Computed values

compound & symmetry & case & theory & remark & result \\
\hline
AlCTa$_{2}$ & P6$_{3}$/mmc & interstitial silicon diffusion & PBEsol on r²SCAN geometries & not checked against measurements & migration barrier within the (001) plane 0.39 eV; upper bound on the migration barrier for three-dimensional diffusion 7.31 eV; transition-state solution energy of Si, highest saddle, vs. elemental bulk Si 2.06 eV \\
rhodium aluminide (RhAl) & Pm$\bar{3}$m & tantalum diffusion via vacancies, on Al's site, paired with a vacancy of Al & PBEsol on r²SCAN geometries & not checked against measurements; activation energies built on it missed their lab check & barrier to long-range 3D migration 3.38 eV; E$_{saddle}$,max (solute hops) − E$_{min}$ (solute–vacancy pair) 3.38 eV \\
RuTi & Pm$\bar{3}$m & palladium diffusion via vacancies, on Ti's site, paired with a vacancy of Ti & RPBE on r²SCAN geometries & not checked against measurements; an upper bound; activation energies built on it missed their lab check & barrier to long-range 3D migration 2.38 eV; E$_{saddle}$,max (solute hops) − E$_{min}$ (solute–vacancy pair) 2.31 eV \\
zirconium disilicide (ZrSi$_{2}$) & Cmcm & interstitial sodium diffusion, axes c < a < b & RPBE on r²SCAN geometries & not checked against measurements & activation energy for migration in the [001] direction 0.99 eV; migration barrier within the (010) plane 1.04 eV; upper bound on the migration barrier for three-dimensional diffusion 3.21 eV; transition-state solution energy of Na, highest saddle, vs. elemental bulk Na 5.40 eV \\
zirconium boride (ZrB$_{2}$) & P6/mmm & iron diffusion via vacancies, on Zr's site, paired with a vacancy of Zr & PBEsol on r²SCAN geometries & not checked against measurements; activation energies built on it missed their lab check & migration barrier within the (001) plane 4.80 eV; upper bound on the migration barrier for three-dimensional diffusion 6.78 eV; E$_{saddle}$,max (solute hops) − E$_{min}$ (solute–vacancy pair) 2.19 eV \\
N$_{3}$Nb$_{4}$ & I4/mmm & gallium diffusion via vacancies, on Nb's site, paired with a vacancy of Nb & PBEsol on r²SCAN geometries & not checked against measurements; activation energies built on it missed their lab check & migration barrier within the (001) plane 3.62 eV; upper bound on the migration barrier for three-dimensional diffusion 4.06 eV; E$_{saddle}$,max (solute hops) − E$_{min}$ (solute–vacancy pair) 1.58 eV \\
diffusion of the interstitial O along the coincidence interface of C54 TiSi2(001) with two sheets of graphene & - & matched at 1:4 surface cells, rotated by 0.1°, graphene strained by -2.8% and -3.4%, with a the shortest axis and c the longest & rev-vdW-DF2 & the same calculation in r2SCAN missed its lab check; an idealized interface & migration barrier E$_{m}$, [110] direction 1.53 eV; in-plane migration barrier perpendicular to [110] 1.36 eV; lowest activation energy for migration along the boundary minus that in the bulk 0.99 eV; migration barrier in the easiest direction minus the bulk's, plus the segregation energy -1.57 eV \\
OsAl & Pm-3m & Pt migration by the vacancy mechanism, on Al's site, paired with a vacancy of Al & optB86b-vdW on r²SCAN geometries & not checked against measurements; a lower, disordered structure isn't counted; an upper bound; activation energies built on it missed their lab check & barrier to long-range 3D migration 4.03 eV; E$_{saddle}$,max (solute hops) − E$_{min}$ (solute–vacancy pair) 1.52 eV \\
boron nitride (BN) & F$\bar{4}$3m & interstitial potassium diffusion, path: the lowest for long-range travel, charge +1 & r²SCAN & not checked against measurements & migration barrier E$_{m}$ 1.47 eV \\
diffusion of the Ti vacancy along the Σ5 (001) twist grain boundary in rock-salt TiN & - & - & GGA-PBEsol & not checked against measurements & migration barrier E$_{m}$, [310] direction 1.74 eV; migration barrier E$_{m}$, [$\bar{1}$30] direction 1.74 eV; lowest activation energy for migration along the boundary minus that in the bulk -2.27 eV; migration barrier in the easiest direction minus the bulk's, plus the segregation energy -3.17 eV \\
TaN & P-6m2 & Na migration by the interstitial mechanism & PBEsol on r²SCAN geometries & not checked against measurements & activation energy for migration in the [001] direction 2.96 eV; barrier to long-range 3D migration 3.13 eV; transition-state solution energy of Na, highest saddle, vs. elemental bulk Na 14.00 eV \\
nickel disilicide (NiSi$_{2}$) & Fm$\bar{3}$m & indium diffusion via vacancies, on Si's site, paired with a vacancy of Si & r²SCAN & not checked against measurements; an upper bound; activation energies built on it missed their lab check & barrier to long-range 3D migration 1.38 eV; E$_{saddle}$,max (solute hops) − E$_{min}$ (solute–vacancy pair) 0.54 eV \\